[LAK on r²SCAN geometries] InGaZnO4 (amorphous, low density, 4.75 g/cm³), O vacancy (charge +1; the missing O was bonded to 3 In; nearest metals In at 2.0 Å, In at 2.3 Å, In at 2.4 Å, Ga at 3.3 Å and Ga at 3.7 Å) (remark: not checked against measurements; a learned potential made the glass; this form is never the stable one in HSE06): rms EPR linewidth ΔB_rms (whole pattern, In, Ga and H hyperfine structure) = 394.3 mT, standard deviation of the full EPR spectrum due to In, Ga and H hyperfine splittings excluding the largest-contributing nucleus = 51.3 mT, spin delocalization (participation ratio, fraction of the ~170-atom cell) = 0.046
[RPBE//r²SCAN+rVV10] trimethylsilylated α-cristobalite SiO2(101) with 2.4 OSiMe3 and 2.4 OH per nm², etch step (*O)Si(CH3)3 + COF2(g) → (*O)SiF(CH3)2 + CH3(COF)(g) (COF2 replacing CH3), periodic surface cell, 1.63 nm² in area (remark: not checked against measurements): E_ads of the reactant prior to reaction (more negative = stronger binding) = 0.33 eV, ΔE_r from isolated reactants to desorbed products = -2.03 eV, E_rxn at the best site found, isolated reactants to isolated products = -2.46 eV, reaction energy to the adsorbed products, referenced to the separated reactants, excluding desorption = -1.89 eV